1. magnesia (MgO), Ga_Mg–Ga_Mg, charge -1, spin 1/2, about C2h symmetry, nucleus: Mg with 6 O at 2.01 to 2.12 Å, 4.24 Å from the atom with the most spin, mean of 4 alike: PBEsol on HSE06 geometries (remark: this charge is never the stable one; the isotropic part lacks core polarization) ²⁵Mg isotropic hyperfine coupling constant -2.78 MHz, b(²⁵Mg) = (A∥ − a)/2 -0.23 MHz
2. aluminum nitride (AlN), Mg_Al–Mg_Al, charge +1, spin 3/2, about C1 symmetry, nucleus: Mg with 4 N at 1.97 to 2.13 Å, part of the defect, 2.05 Å from the atom with the most spin: r2SCAN on HSE06 geometries (remark: the isotropic part lacks core polarization) ²⁵Mg isotropic hyperfine coupling constant 4.18 MHz, b(²⁵Mg) = (A∥ − a)/2 -0.66 MHz